orthorhombic C6H7BrO3 (P212121), Cl atom occupying an O lattice site, Wyck. 4a, frac. coords. 0.18 0.53 0.74 by r²SCAN+rVV10 with HSE06 band edges → emission peak energy for radiative electron capture in charge state 0 0.92 eV, free-to-bound emission linewidth at room temperature (electron capture in charge state 0) 0.91 eV